First-principles data

Q: What does r2SCAN give for the (001) face of MoPt2-type VPt2 (space group Immm, orthorhombic) (terminated by Pt over V)?
A: The V magnetic moment (topmost sites, within atomic spheres) is 1.61 μ_B.

Task: estimate the r2SCAN result for the (14-50) surface of Gd3YO6 (space group R-3) (ending in O (out of GdO) over O, Gd (out of GdO) and Gd4Y2O8).
Answer: Gd magnetic moment (topmost sites, within atomic spheres) 6.74 μ_B